Relaxed structures from a DFT study of these cases:
- an In vacancy with added 3 H near the interface of amorphous HfO2 on amorphous In2O3
- an In vacancy near the interface of amorphous HfO2 on amorphous In2O3

They can include metastable forms and reference structures, such as a clean host or a free molecule. Learned potentials proposed many of the starting structures, and made any amorphous part.

A periodic cell (H3Hf40In51O158, charge +6), relaxed in r2SCAN:
252
Lattice="11 0 0 0 11 0 0 0 26.2338" pbc="T T T"
O 10.869 9.478 0.048
O 0.015 4.471 0.107
Hf 5.281 5.43 0.159
Hf 7.715 8.199 0.297
O 5.812 9.47 0.288
O 9.492 7.225 0.383
In 9.738 0.2 0.516
O 1.142 0.785 0.495
O 7.679 0.887 0.626
O 3.695 6.46 0.722
In 1.586 5.69 0.84
O 2.745 3.635 0.965
In 0.729 2.846 1.23
O 2.728 9.542 1.267
In 5.765 0.343 1.371
In 4.398 8.298 1.429
O 3.811 1.211 1.584
O 8.634 9.539 1.685
O 9.913 1.921 1.759
In 7.969 2.851 1.891
O 5.582 4.741 2.01
O 6.623 7.53 2.007
In 10.571 8.512 2.005
O 1.049 7.131 2.432
In 2.166 0.163 2.465
O 6.107 2.116 2.527
In 4.211 3.134 2.558
O 0.72 4.564 2.612
O 8.322 4.63 3.129
O 1.384 1.953 3.234
O 0.25 10.248 3.206
In 6.631 5.892 3.402
In 7.506 8.975 3.409
O 5.792 10.266 3.353
O 4.149 7.728 3.456
In 10.192 5.628 3.594
O 9.435 7.654 3.669
In 10.347 1.399 3.781
O 8.277 1.8 3.901
In 2.394 6.696 3.941
O 3.356 4.67 4.029
In 1.447 3.697 4.426
In 6.378 1.034 4.468
O 2.79 10.655 4.548
O 4.496 2.181 4.608
O 10.369 3.407 4.803
O 6.792 7.42 4.861
In 4.363 9.199 4.908
O 0.881 5.724 5.111
In 8.328 3.613 5.22
In 0.907 9.793 5.191
O 8.058 9.859 5.263
O 6.418 4.706 5.358
O 2.326 8.158 5.55
O 10.8 0.672 5.689
In 4.486 3.985 5.682
O 9.057 5.723 5.708
In 8.899 7.862 5.784
In 3.337 1.079 6.053
O 5.255 10.915 6.141
O 7.513 1.873 6.319
O 2.04 2.861 6.315
In 8.958 0.103 6.618
O 10.484 9.07 6.566
In 6.208 6.443 6.714
In 10.768 5.151 6.802
O 4.732 8.195 6.902
O 4.297 5.51 7.155
In 2.858 7.116 7.309
In 0.488 1.847 7.407
O 4.405 2.616 7.396
O 2.045 0.164 7.514
O 9.931 3.339 7.548
O 7.412 8.026 7.558
In 5.948 9.644 7.757
In 6.168 1.638 7.853
O 1.655 5.3 7.953
O 10.239 6.645 8.196
O 10.281 0.347 8.329
In 3.006 3.821 8.437
O 7.535 10.937 8.371
In 0.403 9.433 8.477
O 7.348 5.405 8.659
O 1.771 7.909 8.864
O 4.876 0.195 9.006
In 8.518 7.199 9.101
In 8.761 3.693 9.232
O 1.563 2.428 9.303
In 2.744 0.604 9.506
O 6.75 2.686 9.582
In 0.716 6.118 9.659
O 9.675 8.991 9.719
In 9.004 0.112 9.949
O 4.069 4.316 10.142
In 6.043 4.682 10.13
O 10.22 4.728 10.269
O 1.388 10.255 10.273
O 9.369 2.103 10.636
In 5.621 1.039 10.83
O 3.409 7.229 10.887
O 4.808 7.514 10.903
In 0.325 3.01 11.065
O 7.796 7.659 11.105
H 7.231 8.468 11.06
O 3.637 1.228 11.328
O 1.555 4.797 11.41
O 0.5 7.243 11.441
H 5.485 9.293 11.421
O 6.214 9.931 11.381
In 2.01 8.754 11.508
O 7.484 4.695 11.648
O 5.402 6.38 11.594
In 9.826 8.463 11.803
In 3.482 5.254 11.998
O 9.027 10.407 11.956
O 6.903 1.387 12.326
In 8.29 2.946 12.497
O 0.912 1.669 12.697
In 0.084 5.622 12.84
O 10.217 3.78 12.933
In 7.356 6.396 12.862
H 4.021 9.983 12.958
In 2.987 2.222 13.081
O 4.454 3.743 13.138
O 3.512 9.169 13.122
O 0.62 9.352 13.073
In 7.307 10.517 13.21
O 9.368 7.022 13.313
In 10.434 0.016 13.439
O 3.319 6.409 13.807
O 6.354 8.58 13.771
O 9.259 1.637 13.989
O 1.676 3.894 14.104
O 3.692 0.777 14.399
O 7.276 3.543 14.35
O 6.052 6.132 14.535
Hf 0.147 2.685 14.58
O 9.097 9.505 14.583
Hf 4.446 7.845 14.664
In 2.163 10.273 14.658
O 0.514 6.23 14.808
Hf 5.406 4.068 14.926
O 6.987 0.316 15.09
O 0.587 0.576 15.141
Hf 10.346 7.916 15.237
O 6.54 8.504 15.261
Hf 2.303 5.441 15.455
O 1.2 8.686 15.636
Hf 8.015 2.132 15.674
O 9.699 3.546 15.721
O 3.877 9.545 15.842
O 3.563 3.834 15.86
Hf 4.916 0.538 16.13
O 8.98 6.356 16.092
O 5.895 2.439 16.23
O 3.498 7.034 16.273
O 0.959 2.527 16.547
Hf 7.054 6.674 16.479
Hf 8.121 9.995 16.49
O 9.245 0.695 16.583
O 5.748 5.109 16.735
O 9.8 8.806 16.975
Hf 9.35 4.671 17.324
Hf 0.208 0.842 17.38
O 3.566 1.058 17.433
O 1.798 5.075 17.353
Hf 2.357 8.454 17.36
O 6.269 10.736 17.383
O 8.063 3.11 17.547
O 7.143 8.337 17.462
Hf 2.602 3.127 17.64
O 1.397 10.262 17.87
O 0.801 7.436 18.137
Hf 6.302 3.856 18.153
O 7.632 5.572 18.261
O 4.444 3.263 18.55
O 8.488 10.142 18.731
O 10.635 4.459 18.752
O 1.538 1.648 18.886
O 10.101 1.517 18.97
Hf 10.194 8.591 19.05
O 3.316 8.994 19.062
Hf 6.491 9.63 19.078
Hf 2.952 0.089 19.326
Hf 1.256 5.811 19.4
O 5.803 7.835 19.549
O 2.149 3.873 19.586
O 3.167 6.273 19.658
O 8.943 7.323 19.831
O 4.973 10.792 19.799
Hf 0.233 2.905 20.09
O 6.084 4.482 20.124
Hf 8.899 0.529 20.332
Hf 7.087 6.425 20.337
O 10.498 10.026 20.393
O 7.167 1.796 20.477
Hf 4.077 3.598 20.524
O 0.404 7.55 20.638
Hf 4.002 7.666 20.66
O 3.619 1.64 20.793
O 7.141 10.183 20.985
O 0.316 4.947 21.142
O 2.075 10.575 21.066
O 9.567 2.429 21.247
O 8.464 5.117 21.255
Hf 5.643 0.731 21.507
O 5.425 6.648 21.679
Hf 7.457 3.459 21.776
O 1.113 2.45 21.89
O 3.191 4.652 21.945
Hf 9.873 6.556 21.881
O 7.794 7.524 22.03
Hf 0.833 9.228 21.956
O 5.372 2.792 22.121
O 2.703 7.988 22.177
O 9.111 0.13 22.299
Hf 2.494 0.995 22.679
O 9.97 8.527 22.732
O 4.256 10.819 22.652
Hf 7.991 9.515 22.888
Hf 1.288 4.394 22.981
Hf 10.203 1.661 23.136
O 0.696 0.231 23.176
O 6.474 4.731 23.18
O 0.474 6.364 23.303
O 8.19 2.717 23.435
O 6.724 0.252 23.453
Hf 4.421 4.311 23.571
Hf 6.59 6.709 23.551
O 6.139 8.745 23.66
O 2.957 2.714 23.771
O 10.713 3.519 23.845
O 8.991 6.265 23.944
O 1.147 8.885 23.994
Hf 2.604 7.212 24.151
O 4.657 6.274 24.268
O 2.514 5.157 24.397
Hf 4.973 10.222 24.484
O 2.98 0.291 24.74
Hf 10.418 7.801 24.79
O 8.534 8.998 24.839
O 9.348 1.045 24.896
Hf 7.371 1.697 24.998
O 3.56 8.794 25.049
In 9.361 4.558 25.133
O 5.402 1.025 25.504
O 4.937 3.724 25.452
O 6.791 6.57 25.676
O 1.252 7.269 25.739
Hf 1.823 9.934 25.715
In 3.46 2.099 25.822
O 7.831 3.501 26.078

A periodic cell (H3Hf40In51O158, charge +6), relaxed in r2SCAN:
252
Lattice="11 0 0 0 11 0 0 0 26.2338" pbc="T T T"
O 0.015 4.468 0.103
O 10.866 9.478 0.051
Hf 5.277 5.43 0.162
Hf 7.714 8.198 0.305
O 5.811 9.47 0.296
O 9.49 7.226 0.395
In 9.737 0.2 0.52
O 1.136 0.785 0.501
O 7.678 0.887 0.63
O 3.692 6.46 0.73
In 1.581 5.691 0.847
O 2.743 3.634 0.971
In 0.725 2.847 1.229
O 2.726 9.541 1.272
In 5.766 0.342 1.378
In 4.396 8.298 1.433
O 3.812 1.21 1.591
O 8.631 9.543 1.693
O 9.905 1.925 1.765
In 7.962 2.857 1.895
O 5.579 4.743 2.016
O 6.622 7.535 2.019
In 10.567 8.517 2.01
O 1.042 7.135 2.445
In 2.165 0.165 2.465
O 6.105 2.116 2.532
In 4.209 3.137 2.563
O 0.709 4.571 2.606
O 8.31 4.638 3.132
O 1.385 1.956 3.235
O 0.251 10.252 3.207
In 6.616 5.9 3.414
In 7.511 8.976 3.424
O 5.794 10.267 3.369
O 4.145 7.731 3.462
In 10.182 5.64 3.588
O 9.431 7.673 3.689
In 10.343 1.405 3.779
O 8.268 1.801 3.923
O 3.351 4.677 4.034
In 2.392 6.706 3.953
In 1.437 3.708 4.418
In 6.376 1.038 4.478
O 4.502 2.191 4.617
O 2.794 10.652 4.551
O 10.362 3.409 4.777
O 6.778 7.43 4.876
In 4.367 9.196 4.92
O 0.873 5.734 5.105
In 8.326 3.624 5.219
In 0.907 9.791 5.188
O 8.044 9.869 5.291
O 6.406 4.712 5.367
O 2.33 8.158 5.575
O 10.797 0.672 5.681
In 4.472 3.994 5.695
O 9.05 5.732 5.699
In 8.894 7.874 5.816
In 3.335 1.089 6.045
O 5.258 10.932 6.158
O 2.046 2.885 6.306
O 7.523 1.9 6.365
In 8.952 0.123 6.628
O 10.499 9.074 6.571
In 6.212 6.443 6.733
In 10.764 5.209 6.8
O 4.729 8.201 6.924
O 4.276 5.516 7.175
In 0.491 1.857 7.378
O 4.388 2.621 7.414
In 2.853 7.133 7.353
O 2.043 0.185 7.504
O 9.957 3.367 7.498
O 7.419 8.037 7.569
In 5.965 9.647 7.752
In 6.144 1.632 7.873
O 1.611 5.322 7.989
O 10.181 6.662 8.211
O 10.269 0.386 8.32
In 2.973 3.839 8.435
O 7.526 10.947 8.405
In 0.414 9.464 8.477
O 7.326 5.416 8.604
O 1.746 7.907 8.909
O 4.876 0.204 9.039
In 8.739 3.615 9.116
In 8.475 7.241 9.177
O 1.503 2.464 9.28
In 2.727 0.649 9.49
O 6.748 2.749 9.573
In 0.624 6.129 9.682
O 9.714 9.045 9.714
In 9.019 0.099 9.968
In 6.026 4.732 10.049
O 4.063 4.333 10.124
O 9.995 4.79 10.324
O 1.426 10.269 10.255
O 9.376 2.11 10.612
O 3.466 7.182 10.839
In 5.522 1.107 10.871
O 4.877 7.42 10.855
In 0.303 3.009 11.075
O 7.895 7.615 11.137
O 3.558 1.466 11.245
H 8.571 4.976 11.192
H 5.756 9.278 11.283
O 1.496 4.804 11.364
O 0.493 7.246 11.476
In 2.036 8.729 11.457
O 7.677 4.754 11.617
O 5.441 6.293 11.591
In 9.768 8.434 11.79
O 5.627 10.098 11.78
In 3.454 5.231 11.978
O 8.982 10.395 11.986
O 6.94 1.385 12.243
In 8.333 2.875 12.52
O 0.891 1.679 12.706
H 4.273 9.607 12.673
O 10.215 3.789 12.929
In 0.108 5.634 12.905
In 7.357 6.587 12.869
O 0.705 9.415 13.032
In 2.96 2.249 13.104
O 4.473 3.742 13.113
O 3.539 9.068 13.091
In 7.236 10.515 13.183
O 9.423 7.029 13.404
In 10.408 10.955 13.494
O 3.35 6.341 13.816
O 6.377 8.548 13.789
O 9.276 1.617 14.005
O 1.669 3.905 14.082
O 7.26 3.479 14.303
O 3.691 0.813 14.403
O 6.097 6.107 14.52
In 2.201 10.261 14.54
Hf 0.151 2.663 14.583
O 9.122 9.48 14.617
Hf 4.443 7.828 14.653
Hf 5.415 4.057 14.906
O 0.541 6.209 14.873
O 6.988 0.301 15.072
O 0.614 0.569 15.141
Hf 10.359 7.892 15.282
O 6.553 8.477 15.278
Hf 2.332 5.418 15.477
O 1.201 8.716 15.614
Hf 8.012 2.114 15.684
O 9.683 3.532 15.714
O 3.571 3.796 15.844
O 3.879 9.541 15.81
Hf 4.905 0.527 16.118
O 8.992 6.337 16.128
O 5.902 2.429 16.228
O 3.489 7.034 16.265
O 0.957 2.532 16.543
Hf 7.062 6.656 16.489
Hf 8.122 9.978 16.493
O 9.246 0.68 16.581
O 5.749 5.096 16.724
O 9.798 8.799 17.005
Hf 9.351 4.647 17.332
Hf 2.348 8.474 17.332
Hf 0.214 0.83 17.37
O 3.566 1.036 17.437
O 1.841 5.055 17.378
O 6.267 10.722 17.372
O 7.145 8.321 17.47
Hf 2.61 3.102 17.648
O 8.06 3.09 17.555
O 1.375 10.25 17.899
O 0.816 7.424 18.124
Hf 6.299 3.845 18.151
O 7.629 5.553 18.27
O 4.447 3.247 18.554
O 10.65 4.449 18.747
O 8.482 10.14 18.738
O 1.542 1.639 18.88
O 10.106 1.505 18.967
O 3.319 8.982 19.047
Hf 10.208 8.582 19.062
Hf 6.489 9.625 19.076
Hf 2.951 0.074 19.331
Hf 1.274 5.8 19.397
O 2.154 3.854 19.597
O 5.807 7.829 19.555
O 3.183 6.248 19.682
O 8.951 7.311 19.84
O 4.971 10.782 19.804
Hf 0.237 2.895 20.09
O 6.082 4.474 20.127
Hf 8.9 0.521 20.332
Hf 7.088 6.418 20.342
O 10.495 10.02 20.405
O 7.166 1.789 20.481
Hf 4.078 3.593 20.529
O 0.415 7.546 20.636
Hf 4.005 7.664 20.662
O 3.621 1.632 20.797
O 7.138 10.175 20.99
O 0.32 4.941 21.14
O 2.078 10.565 21.071
O 9.569 2.421 21.246
O 8.465 5.11 21.261
Hf 5.643 0.724 21.51
O 5.425 6.646 21.685
Hf 7.455 3.453 21.779
O 1.113 2.442 21.894
Hf 9.876 6.55 21.879
O 3.192 4.641 21.954
O 7.795 7.517 22.035
Hf 0.835 9.222 21.962
O 5.373 2.786 22.127
O 2.707 7.984 22.183
O 9.107 0.126 22.303
Hf 2.495 0.991 22.684
O 9.97 8.52 22.736
O 4.256 10.814 22.659
Hf 7.99 9.51 22.89
Hf 1.288 4.39 22.982
Hf 10.204 1.654 23.136
O 0.697 0.223 23.179
O 6.475 4.727 23.184
O 0.476 6.359 23.304
O 8.192 2.715 23.439
O 6.724 0.247 23.459
Hf 4.422 4.305 23.577
Hf 6.59 6.705 23.557
O 6.138 8.741 23.666
O 2.958 2.707 23.778
O 10.713 3.512 23.844
O 8.992 6.26 23.949
O 1.146 8.878 24
Hf 2.603 7.206 24.155
O 4.657 6.268 24.275
O 2.514 5.153 24.4
Hf 4.973 10.218 24.49
O 2.979 0.287 24.747
Hf 10.415 7.796 24.795
O 8.532 8.992 24.844
O 9.348 1.042 24.899
Hf 7.37 1.692 25.001
In 9.358 4.547 25.129
O 3.559 8.789 25.056
O 5.401 1.022 25.509
O 4.936 3.721 25.46
O 6.789 6.57 25.684
O 1.249 7.265 25.745
Hf 1.821 9.929 25.717
In 3.46 2.096 25.828
O 7.828 3.498 26.08

A periodic cell (H3Hf40In51O158, charge +6), relaxed in r2SCAN:
252
Lattice="11 0 0 0 11 0 0 0 26.2338" pbc="T T T"
O 0.023 4.466 0.098
O 10.864 9.462 0.057
Hf 5.261 5.438 0.173
Hf 7.707 8.194 0.307
O 5.802 9.467 0.287
O 9.482 7.218 0.402
In 9.737 0.191 0.535
O 1.117 0.775 0.504
O 7.667 0.875 0.633
O 3.679 6.48 0.718
In 1.571 5.694 0.88
O 2.721 3.639 0.974
In 0.708 2.847 1.242
O 2.728 9.547 1.28
In 5.74 0.345 1.371
In 4.392 8.301 1.472
O 3.779 1.209 1.582
O 8.617 9.533 1.683
O 9.891 1.923 1.762
In 7.94 2.845 1.897
O 5.534 4.754 2.026
O 6.578 7.538 2.009
In 10.549 8.506 2.028
O 1.052 7.152 2.449
In 2.137 0.161 2.481
O 6.067 2.124 2.518
In 4.17 3.138 2.565
O 0.671 4.575 2.617
O 8.259 4.637 3.126
O 1.351 1.957 3.247
O 0.216 10.252 3.215
O 5.75 10.272 3.338
In 6.575 5.913 3.419
In 7.471 8.989 3.406
O 4.112 7.733 3.5
In 10.134 5.623 3.607
O 9.397 7.651 3.676
In 10.303 1.399 3.789
O 8.232 1.79 3.888
O 3.295 4.68 4.033
In 2.352 6.711 3.993
In 1.389 3.705 4.439
In 6.326 1.04 4.463
O 4.438 2.193 4.601
O 2.733 10.651 4.56
O 10.306 3.418 4.774
O 6.731 7.455 4.869
In 4.319 9.208 4.948
O 0.828 5.727 5.125
In 8.263 3.633 5.197
In 0.849 9.794 5.215
O 8.063 9.881 5.213
O 6.348 4.747 5.35
O 2.269 8.165 5.605
O 10.745 0.676 5.701
In 4.434 4.006 5.676
O 9.003 5.733 5.691
In 8.836 7.881 5.803
In 3.269 1.094 6.049
O 5.183 10.914 6.133
O 7.434 1.949 6.296
O 1.96 2.887 6.347
In 8.891 0.118 6.619
O 10.438 9.075 6.597
In 6.128 6.467 6.721
In 10.705 5.186 6.806
O 4.647 8.204 6.969
O 4.199 5.527 7.162
In 0.419 1.815 7.44
O 4.335 2.641 7.376
In 2.769 7.158 7.4
O 1.972 0.196 7.521
O 9.918 3.348 7.526
O 7.337 8.04 7.547
In 6.077 1.63 7.811
In 5.842 9.651 7.84
O 1.555 5.353 8.018
O 10.115 6.619 8.218
O 7.433 10.96 8.209
O 10.121 0.397 8.392
In 2.901 3.84 8.382
In 0.301 9.521 8.524
O 7.278 5.378 8.587
O 4.787 0.246 8.984
O 1.65 7.94 8.969
In 8.393 7.226 9.13
In 8.704 3.555 9.151
O 1.48 2.461 9.324
In 2.724 0.668 9.516
O 6.692 2.712 9.553
In 0.532 6.131 9.703
O 9.593 9.008 9.701
In 5.985 4.715 10.028
In 8.706 10.989 10.003
O 4.028 4.257 10.091
O 1.362 10.331 10.255
O 9.971 4.731 10.355
O 9.255 2.062 10.679
In 5.639 1.141 10.833
O 3.467 7.223 10.782
O 4.87 7.478 10.945
O 6.815 10.43 10.982
In 0.237 2.964 11.088
O 7.929 7.423 11.122
H 8.467 4.969 11.202
O 3.642 1.307 11.324
O 1.435 4.811 11.381
In 2.014 8.752 11.361
O 0.44 7.276 11.506
O 7.596 4.706 11.63
O 5.378 6.275 11.592
In 9.669 8.394 11.772
In 3.402 5.225 11.866
O 9.204 10.398 12.06
O 6.625 1.651 12.581
In 8.302 2.867 12.562
O 0.941 1.69 12.722
H 4.248 9.819 12.782
In 0.003 5.624 12.885
In 7.3 6.562 12.868
O 10.21 3.753 12.964
In 7.318 10.672 13.043
In 3.024 2.241 13.093
O 3.679 9.096 13.083
O 0.957 9.444 13.083
O 4.404 3.881 13.165
O 9.375 7.015 13.447
In 10.552 10.936 13.492
H 2.333 7.034 13.625
O 3.177 6.548 13.667
O 6.461 8.631 13.681
O 9.309 1.588 14.016
O 1.702 3.886 14.136
O 3.743 0.812 14.423
O 7.369 3.63 14.416
O 5.992 6.168 14.52
Hf 0.194 2.643 14.598
In 2.27 10.268 14.584
Hf 4.57 7.958 14.676
O 9.275 9.466 14.666
O 0.655 6.271 14.774
Hf 5.463 4.047 14.916
O 7.078 0.271 15.048
O 0.671 0.568 15.173
O 6.636 8.525 15.179
Hf 10.404 7.888 15.315
Hf 2.346 5.359 15.539
Hf 8.07 2.104 15.678
O 1.261 8.72 15.664
O 9.756 3.511 15.756
O 4.007 9.546 15.822
O 3.624 3.793 15.888
Hf 4.981 0.549 16.124
O 9.056 6.316 16.145
O 5.952 2.414 16.204
O 3.515 7.017 16.17
Hf 7.118 6.638 16.472
Hf 8.184 9.976 16.47
O 9.294 0.677 16.604
O 1.004 2.508 16.576
O 5.801 5.082 16.712
O 9.83 8.768 17.045
Hf 0.259 0.803 17.387
O 3.61 1.031 17.435
Hf 9.385 4.625 17.356
O 1.821 5.033 17.376
O 7.129 8.316 17.408
Hf 2.368 8.416 17.367
O 6.335 10.739 17.369
O 8.09 3.073 17.571
Hf 2.653 3.053 17.675
O 1.434 10.219 17.911
O 0.836 7.393 18.145
Hf 6.34 3.842 18.163
O 7.654 5.555 18.261
O 4.494 3.231 18.566
O 8.51 10.109 18.744
O 10.673 4.434 18.779
O 1.582 1.607 18.902
O 10.145 1.481 18.982
O 3.37 8.963 19.047
Hf 10.222 8.563 19.088
Hf 6.517 9.614 19.064
Hf 2.988 0.046 19.34
Hf 1.284 5.782 19.443
O 2.187 3.84 19.595
O 5.84 7.817 19.55
O 3.195 6.259 19.662
O 5.009 10.774 19.797
O 8.956 7.302 19.85
Hf 0.266 2.869 20.105
O 6.115 4.464 20.133
Hf 8.921 0.504 20.338
Hf 7.105 6.41 20.361
O 10.52 10.007 20.42
O 7.191 1.776 20.489
Hf 4.115 3.568 20.544
O 0.427 7.518 20.65
Hf 4.027 7.654 20.672
O 3.649 1.612 20.804
O 7.159 10.156 20.986
O 2.111 10.534 21.072
O 0.348 4.917 21.161
O 9.593 2.402 21.254
O 8.492 5.093 21.265
Hf 5.67 0.705 21.52
O 5.441 6.634 21.684
Hf 7.48 3.438 21.787
O 1.141 2.422 21.899
O 3.215 4.626 21.95
Hf 9.89 6.53 21.906
O 7.808 7.498 22.049
Hf 0.852 9.209 21.98
O 5.398 2.769 22.134
O 2.719 7.962 22.188
O 9.117 0.11 22.306
Hf 2.515 0.971 22.688
O 9.982 8.503 22.744
O 4.272 10.799 22.661
Hf 7.999 9.495 22.895
Hf 1.31 4.364 23
Hf 10.214 1.63 23.15
O 0.709 0.197 23.161
O 6.489 4.719 23.183
O 0.486 6.337 23.318
O 8.21 2.7 23.446
O 6.737 0.232 23.457
Hf 4.438 4.298 23.586
Hf 6.604 6.694 23.575
O 6.141 8.728 23.661
O 2.966 2.7 23.777
O 10.73 3.486 23.852
O 9 6.241 23.958
O 1.151 8.863 24.011
Hf 2.608 7.194 24.172
O 4.668 6.263 24.273
O 2.536 5.14 24.401
Hf 4.975 10.2 24.5
O 2.973 0.281 24.747
Hf 10.419 7.781 24.813
O 8.529 8.971 24.843
O 9.351 1.014 24.903
Hf 7.373 1.676 25.007
In 9.365 4.525 25.135
O 3.557 8.786 25.055
O 5.396 1.021 25.497
O 4.929 3.723 25.472
O 6.793 6.554 25.692
Hf 1.82 9.923 25.732
In 3.45 2.096 25.83
O 1.248 7.249 25.753
O 7.829 3.479 26.077

A periodic cell (H3Hf40In51O158, charge +6), relaxed in r2SCAN:
252
Lattice="11 0 0 0 11 0 0 0 26.2338" pbc="T T T"
O 10.899 9.471 0.058
O 0.038 4.484 0.164
Hf 5.304 5.452 0.185
Hf 7.742 8.225 0.329
O 5.848 9.48 0.278
O 9.522 7.232 0.414
O 1.123 0.774 0.532
In 9.786 0.209 0.58
O 7.701 0.884 0.664
O 3.742 6.514 0.738
In 1.639 5.694 0.859
O 2.758 3.655 0.973
In 0.743 2.851 1.283
O 2.785 9.554 1.291
In 5.761 0.355 1.392
In 4.464 8.33 1.534
O 3.8 1.229 1.575
O 8.661 9.528 1.721
O 9.914 1.942 1.809
In 7.96 2.86 1.93
O 5.586 4.74 2.016
O 6.629 7.574 2.026
In 10.597 8.477 2.021
O 1.127 7.141 2.434
In 2.166 0.165 2.49
O 6.103 2.104 2.581
In 4.207 3.128 2.598
O 0.789 4.574 2.661
O 8.305 4.68 3.092
O 0.223 10.236 3.175
O 1.353 1.933 3.268
O 5.683 10.204 3.284
In 6.598 5.968 3.398
O 4.224 7.622 3.54
In 7.527 9.037 3.462
In 10.211 5.581 3.6
In 10.31 1.411 3.85
O 9.529 7.658 3.758
In 2.431 6.596 3.948
O 8.269 1.876 3.961
O 3.391 4.598 4.103
In 6.364 0.964 4.51
In 1.488 3.653 4.48
O 4.337 2.078 4.577
O 2.694 10.595 4.558
O 10.375 3.418 4.838
O 6.927 7.529 4.9
In 4.293 9.181 4.926
In 0.822 9.672 5.133
O 7.824 10.328 5.082
In 8.229 3.646 5.165
O 0.916 5.687 5.171
O 6.328 4.94 5.256
O 2.269 8.112 5.518
O 9.053 5.574 5.637
O 10.761 0.559 5.71
In 4.668 3.811 5.712
In 8.911 7.617 5.863
In 3.207 1.008 6.072
O 6.795 2.41 6.137
O 5.099 10.827 6.164
O 1.865 2.763 6.399
O 10.336 9.014 6.547
In 6.069 6.492 6.712
In 9.017 10.755 6.66
In 10.723 4.949 6.751
O 4.63 8.115 6.937
O 4.188 5.392 7.146
In 2.724 6.987 7.255
O 4.227 2.493 7.417
In 0.363 1.703 7.471
O 9.789 3.179 7.503
O 7.35 8.058 7.547
O 1.927 0.054 7.607
In 6.032 1.573 7.829
In 5.808 9.608 7.83
O 1.478 5.207 8.006
O 10.029 6.515 8.049
O 7.446 10.986 8.117
In 2.83 3.719 8.35
O 10.146 0.261 8.433
O 7.215 5.376 8.544
In 0.402 9.47 8.569
O 1.609 7.814 8.76
O 4.784 0.146 9.018
In 8.629 3.535 9.131
In 8.405 7.177 9.117
O 1.415 2.335 9.347
In 2.701 0.549 9.569
O 6.641 2.673 9.559
In 0.469 6.131 9.603
O 9.644 8.942 9.672
In 5.903 4.675 9.943
O 3.955 4.208 10.039
In 8.675 10.93 9.989
O 9.873 4.765 10.301
O 1.42 10.156 10.407
O 9.216 2.045 10.649
In 5.61 1.048 10.864
O 3.344 7.194 10.864
O 4.747 7.475 11.019
O 6.819 10.369 10.966
In 0.179 2.912 11.059
H 8.451 4.917 11.131
O 7.952 7.498 11.081
O 3.617 1.319 11.298
O 1.345 4.711 11.332
O 0.467 7.189 11.433
O 5.323 6.232 11.497
O 7.56 4.69 11.571
In 1.989 8.71 11.716
In 3.289 5.148 11.781
In 9.75 8.418 11.766
O 9.178 10.433 12.03
In 8.252 2.832 12.524
O 6.611 1.567 12.6
O 0.905 1.628 12.733
In 7.38 6.556 12.764
O 10.173 3.72 12.925
In 10.969 5.596 12.851
In 2.982 2.2 13.062
O 4.347 3.826 13.093
In 7.301 10.581 13.079
H 5.205 5.96 13.219
O 0.388 9.075 13.256
O 3.307 9.128 13.33
O 9.344 6.982 13.421
In 10.49 10.954 13.496
O 3.147 6.449 13.637
H 2.29 6.911 13.605
O 6.37 8.505 13.622
O 9.277 1.611 14.034
O 1.645 3.898 14.134
O 5.683 6.032 14.071
O 7.331 3.626 14.362
O 3.744 0.963 14.546
Hf 0.163 2.644 14.597
Hf 4.396 8.052 14.639
O 0.655 6.353 14.704
O 9.06 9.516 14.657
In 2.321 10.391 14.737
Hf 5.394 3.967 14.854
O 7.028 0.302 15.092
O 6.488 8.352 15.107
O 0.635 0.555 15.171
Hf 10.488 8.057 15.164
Hf 2.291 5.383 15.53
Hf 8.05 2.172 15.674
O 9.755 3.579 15.735
O 1.321 8.801 15.694
O 3.613 3.859 15.889
O 4.034 9.61 15.947
O 3.437 7.049 16.149
Hf 5.016 0.567 16.192
O 5.95 2.48 16.247
O 9.161 6.414 16.174
O 5.936 5.21 16.471
Hf 8.232 10.087 16.51
O 9.304 0.793 16.615
O 1.002 2.502 16.569
Hf 7.268 6.77 16.555
O 9.935 8.929 16.98
Hf 9.435 4.684 17.345
Hf 0.256 0.831 17.435
O 1.761 5.049 17.369
Hf 2.387 8.448 17.409
O 7.214 8.442 17.433
O 3.659 1.108 17.514
O 6.392 10.837 17.456
O 8.081 3.179 17.557
Hf 2.64 3.088 17.692
O 1.482 10.275 17.929
Hf 6.323 3.989 18.054
O 7.662 5.653 18.245
O 0.843 7.436 18.165
O 4.489 3.401 18.517
O 10.668 4.471 18.808
O 8.579 10.172 18.771
O 1.586 1.652 18.92
O 10.154 1.536 19.01
Hf 10.238 8.623 19.066
O 3.383 9.011 19.085
Hf 6.573 9.661 19.113
Hf 3.022 0.092 19.367
Hf 1.291 5.823 19.455
O 5.869 7.848 19.521
O 2.203 3.884 19.602
O 3.206 6.314 19.63
O 8.945 7.384 19.817
O 5.04 10.775 19.854
Hf 0.287 2.915 20.137
O 6.165 4.504 20.084
Hf 8.963 0.541 20.379
Hf 7.132 6.454 20.388
O 10.571 10.039 20.425
O 7.241 1.789 20.536
Hf 4.163 3.623 20.529
O 0.43 7.543 20.66
Hf 4.054 7.691 20.661
O 3.699 1.667 20.784
O 7.216 10.185 21.014
O 2.139 10.592 21.101
O 0.38 4.946 21.178
O 8.539 5.132 21.248
O 9.629 2.442 21.295
Hf 5.708 0.748 21.549
O 5.474 6.686 21.679
Hf 7.534 3.472 21.792
O 1.179 2.46 21.916
O 3.26 4.669 21.94
Hf 9.928 6.561 21.928
Hf 0.883 9.242 21.985
O 5.441 2.823 22.125
O 7.854 7.522 22.069
O 2.743 7.997 22.173
O 9.173 0.136 22.342
Hf 2.544 1.008 22.713
O 4.303 10.857 22.688
O 10.02 8.534 22.761
Hf 8.042 9.528 22.92
Hf 1.353 4.39 23.013
O 0.745 0.241 23.199
Hf 10.249 1.666 23.195
O 6.535 4.772 23.161
O 0.527 6.366 23.324
O 6.777 0.267 23.473
O 8.238 2.734 23.468
Hf 4.486 4.336 23.577
Hf 6.643 6.734 23.6
O 6.175 8.765 23.657
O 3.011 2.742 23.776
O 10.778 3.525 23.888
O 9.044 6.264 23.977
O 1.19 8.894 24.016
Hf 2.646 7.231 24.166
O 4.708 6.298 24.268
O 2.579 5.173 24.409
Hf 5.015 10.228 24.52
O 3.002 0.321 24.776
Hf 10.461 7.811 24.827
O 9.391 1.047 24.942
O 8.56 8.991 24.859
Hf 7.415 1.704 25.04
O 3.59 8.821 25.04
In 9.401 4.559 25.175
O 5.439 1.046 25.518
O 4.979 3.749 25.455
O 6.833 6.579 25.707
Hf 1.86 9.943 25.748
In 3.504 2.135 25.835
O 1.294 7.267 25.752
O 7.862 3.5 26.101
